Computed values

amorphous In-Zn mixed oxide with a molar In-to-Zn ratio of 1:5, O atom (bonded to 4 Zn; 3.08 Å from the defect) at an O vacancy (charge +2; the missing O was bonded to 4 Zn; nearest metals Zn at 1.7 Å, Zn at 2.1 Å, Zn at 2.9 Å, Zn at 2.9 Å and Zn at 3.0 Å)
functional: DFT-r2SCAN
remark: such values missed their lab check; a learned potential made the glass
NQCC C_Q for ¹⁷O: 2.98 MHz
quadrupolar asymmetry parameter ηQ: 0.41

gas-phase reaction SiH3OCH(CH2N(CH3)2)(CH3) → SiH3OC(CH2)(CH3) + HN(CH3)2
functional: ωB97M-V//PBE0-D3(BJ) in PySCF
remark: not checked against measurements
reaction enthalpy ΔrH at T = 298 K: 70.8 kJ mol⁻¹

InN in P63mc, no. 186, germanium on an indium site at an I2-type (0001) stacking fault, q = +1
functional: PBEsol on r2SCAN geometries
remark: not checked against measurements
dopant segregation energy at the site closest to the fault plane, taken from the side of the polar fault with the lower dopant energy, negative values meaning segregation is favored: 0.119 eV
minimum segregation energy over sites near the planar fault, for the side of the polar fault on which the defect has the lower energy, negative if bound to the fault: 0.004 eV

bare Ge(100) in the p(2×2) buckled-dimer reconstruction, C atom (bonded to H and 2 C; one of 3 alike) of intact adsorbed pyridine, surface concentration Γ = 0.78 nm⁻²
functional: HSE06 ΔSCF on r2SCAN+rVV10 geometries
remark: less sure, as electrons probably drifted into a level that the hole pulls down
EB(C 1s) (adsorbate-free surface E_vac = 0, calibrated to one experimental line): 290.45 eV